First-principles data

1. rhombohedral UBi in #166: r2SCAN+rVV10 imaginary part of the interband dielectric function at 0.5 eV 25, imaginary part of the interband dielectric function at 0.75 eV 17, imaginary part of the interband dielectric function at 1 eV 13, imaginary part of the interband dielectric function at 1.25 eV 12, imaginary part of the interband dielectric function at 1.5 eV 12, imaginary part of the interband dielectric function at 2 eV 10
2. hexagonal Sc₅Ag₃ in #193: DFT (r2SCAN) imaginary part of the interband dielectric function at 0.5 eV 84, imaginary part of the interband dielectric function at 0.75 eV 44, imaginary part of the interband dielectric function at 1 eV 39, imaginary part of the interband dielectric function at 1.25 eV 23, imaginary part of the interband dielectric function at 1.5 eV 17, imaginary part of the interband dielectric function at 2 eV 14
3. orthorhombic Ni₅PdP₂ in #71: DFT (r2SCAN) imaginary part of the interband dielectric function at 3 eV 14, imaginary part of the interband dielectric function at 5 eV 6.5
4. tetragonal Mg₁₄AgIn in #123: DFT (r2SCAN) imaginary part of the interband dielectric function at 0.5 eV 149, imaginary part of the interband dielectric function at 0.75 eV 87, imaginary part of the interband dielectric function at 1 eV 47, imaginary part of the interband dielectric function at 1.25 eV 29, imaginary part of the interband dielectric function at 1.5 eV 24, imaginary part of the interband dielectric function at 2 eV 8.9
5. trigonal Sr₂YS₃ in #164: DFT (r2SCAN) imaginary part of the interband dielectric function at 0.5 eV 0.00, imaginary part of the interband dielectric function at 0.75 eV 0.34, imaginary part of the interband dielectric function at 1 eV 20, imaginary part of the interband dielectric function at 1.25 eV 6.1, imaginary part of the interband dielectric function at 1.5 eV 2.6, imaginary part of the interband dielectric function at 2 eV 0.74
6. MoIr2Zn in P4/mmm: DFT (r2SCAN) imaginary part of the interband dielectric function at 0.5 eV 45, imaginary part of the interband dielectric function at 0.75 eV 32, imaginary part of the interband dielectric function at 1 eV 31, imaginary part of the interband dielectric function at 1.25 eV 23, imaginary part of the interband dielectric function at 1.5 eV 26, imaginary part of the interband dielectric function at 2 eV 35
7. monoclinic BaLaI₄ in #15: r2SCAN+rVV10 imaginary part of the interband dielectric function at 0.5 eV 1.1, imaginary part of the interband dielectric function at 0.75 eV 0.78, imaginary part of the interband dielectric function at 1 eV 0.69, imaginary part of the interband dielectric function at 1.25 eV 1.3, imaginary part of the interband dielectric function at 1.5 eV 2.5, imaginary part of the interband dielectric function at 2 eV 1.4
8. hexagonal YCo₂Ga₃ in #191: DFT (r2SCAN) imaginary part of the interband dielectric function at 3 eV 13, imaginary part of the interband dielectric function at 5 eV 13
9. tetragonal CaY₂Au₃ in #123: DFT (r2SCAN) imaginary part of the interband dielectric function at 3 eV 7.0, imaginary part of the interband dielectric function at 5 eV 6.2
10. tetragonal V₅GaAl₂ in #139: DFT (r2SCAN) imaginary part of the interband dielectric function at 3 eV 19, imaginary part of the interband dielectric function at 5 eV 8.4
11. orthorhombic CaPd₂Sb in #62: DFT (r2SCAN) imaginary part of the interband dielectric function at 0.5 eV 16, imaginary part of the interband dielectric function at 0.75 eV 21, imaginary part of the interband dielectric function at 1 eV 20, imaginary part of the interband dielectric function at 1.25 eV 17, imaginary part of the interband dielectric function at 1.5 eV 17, imaginary part of the interband dielectric function at 2 eV 19
12. trigonal Au₂ZnGa₂ in #164: DFT (r2SCAN) imaginary part of the interband dielectric function at 3 eV 16, imaginary part of the interband dielectric function at 5 eV 3.3